crystal & space group & case & functional & result & expt. \\
\hline
KPdO6Br & P312 & - & PBEsol & lattice constant a 4.999 Å; c-axis lattice parameter 6.012 Å; ρ 4.102 g cm⁻³; mean nearest-neighbour (NN) spacing 1.933 Å & - \\
TiMo7 & P4/mmm & -1% biaxial strain in the (001) plane & r²SCAN & lattice constant a 4.404 Å; c-axis lattice parameter 6.352 Å; ρ 9.699 g cm⁻³; mean nearest-neighbour (NN) spacing 2.712 Å; min. Mo–1NN distance 2.710 Å; maximum first-shell bond length around molybdenum 2.720 Å & - \\
CsNaTe & P4/nmm, no. 129 & - & HSE06 & lattice constant a 5.326 Å; c-axis lattice parameter 8.610 Å; ρ 3.854 g cm⁻³; mean nearest-neighbour (NN) spacing 3.427 Å; mean Te–neighbor distance (4 nearest neighbors) 3.172 Å & - \\
AlSb (aluminum antimonide) & F4̄3m, no. 216 & - & r²SCAN & lattice constant a 6.184 Å; ρ 4.178 g cm⁻³; mean nearest-neighbour (NN) spacing 2.678 Å; min. Al–1NN distance 2.678 Å; maximum first-shell bond length around aluminum 2.678 Å & a = 6.13 Å (zincblende, 293 K), density = 4.26 g/cm³ (300 K) \\
PdNi2Al & P4/mmm & - & r²SCAN & lattice constant a 3.621 Å; c-axis lattice parameter 3.722 Å; ρ 8.530 g cm⁻³; mean nearest-neighbour (NN) spacing 2.561 Å; min. Al–1NN distance 2.561 Å; maximum first-shell bond length around aluminum 2.597 Å & - \\
keutschite (AgCu₂AsS₄) & - & - & r²SCAN & lattice constant a 5.530 Å; c-axis lattice parameter 10.18 Å; ρ 4.676 g cm⁻³; mean nearest-neighbour (NN) spacing 2.287 Å & - \\
Ca₂Au₂PBi & P3m1, no. 156 & at 4 GPa & PBEsol & lattice constant a 4.495 Å; ρ 9.281 g cm⁻³; mean nearest-neighbour (NN) spacing 2.783 Å; avg. NN distance at the Bi site (3 neighbors) 2.749 Å & - \\
CsKAuSb & P2₁/m, no. 11 & at 2 GPa & r²SCAN & lattice constant a 6.188 Å; b 6.513 Å; c-axis lattice parameter 7.263 Å; ρ 5.887 g cm⁻³; mean nearest-neighbour (NN) spacing 3.109 Å; avg. NN distance at the Sb site (2 neighbors) 2.646 Å & - \\
ordered PbGe₀.₂₅Sn₀.₇₅ & Cmm2, no. 35 & uniaxial [001] strain of +1.2% & r²SCAN & lattice constant a 9.274 Å; b 9.385 Å; c-axis lattice parameter 6.801 Å; ρ 7.055 g cm⁻³; mean nearest-neighbour (NN) spacing 2.808 Å; min. Pb–1NN distance 2.793 Å & - \\
NaAsS₂ & Cc, no. 9 & - & r²SCAN & lattice constant a 12.65 Å; b 5.776 Å; c-axis lattice parameter 5.646 Å; ρ 2.834 g cm⁻³; mean nearest-neighbour (NN) spacing 2.384 Å; conventional unit-cell parameter β 113.0 degrees & NaAsS2 (monoclinic, P21/c): density = 2.86 g/cm³ (directly measured density) \\
HfSiO₄ (hafnium silicate) & I4₁/amd, no. 141 & uniaxial [110] strain of -3% & r²SCAN & lattice constant a 6.545 Å; c-axis lattice parameter 5.994 Å; ρ 7.008 g cm⁻³; mean nearest-neighbour (NN) spacing 1.701 Å; min. O–1NN distance 1.621 Å; maximum first-shell bond length around oxygen 1.621 Å & unstrained HfSiO4 (hafnon (zircon type), I41/amd): a = 6.572, c = 5.963 Å (synthetic); unstrained HfSiO4 (zircon type (hafnon), I41/amd): density = 6.97 g/cm³ (synthetic) \\
Mg₃Y₆Al₂In & Immm, no. 71 & - & r²SCAN & lattice constant a 5.240 Å; b 7.427 Å; c-axis lattice parameter 15.73 Å; ρ 4.205 g cm⁻³; mean nearest-neighbour (NN) spacing 3.186 Å & - \\
La₄Zn₃Ga & R3̄m, no. 166 & - & r²SCAN & lattice constant a 5.310 Å; c-axis lattice parameter 26.09 Å; ρ 6.424 g cm⁻³; mean nearest-neighbour (NN) spacing 3.236 Å & - \\
Sr2CdI6 & P-31m & at 3 GPa & HSE06+D3 & lattice constant a 7.655 Å; c-axis lattice parameter 6.619 Å; ρ 5.186 g cm⁻³; mean nearest-neighbour (NN) spacing 3.034 Å; min. Cd–1NN distance 2.991 Å; maximum first-shell bond length around cadmium 2.991 Å & - \\
CrPt₅ & P4/mmm, no. 123 & - & r²SCAN & lattice constant a 2.771 Å; c-axis lattice parameter 11.73 Å; ρ 18.94 g cm⁻³; mean nearest-neighbour (NN) spacing 2.718 Å; mean Cr–neighbor distance (12 nearest neighbors) 2.700 Å & - \\
ordered MoSe₀.₅Te₁.₅ & Pm, no. 6 & uniaxial [100] strain of +3% & r2SCAN+D3(BJ) & lattice constant a 6.487 Å; b 3.359 Å; c-axis lattice parameter 6.882 Å; ρ 7.241 g cm⁻³; mean nearest-neighbour (NN) spacing 2.641 Å; min. Se–1NN distance 2.494 Å & - \\